{"formula": "isolated neutral Sn–I diatomic system", "case": "lowest electronic state found, head-on collision, by centre-of-mass energy", "xc": "scalar-relativistic r2SCAN", "remark": "not checked against measurements", "classical turning point at 1 eV [Å]": 2.089, "classical turning point at 3 eV [Å]": 2.003, "classical turning point at 10 eV [Å]": 1.818, "classical turning point at 30 eV [Å]": 1.572, "classical turning point at 100 eV [Å]": 1.266, "classical turning point at 300 eV [Å]": 1.006}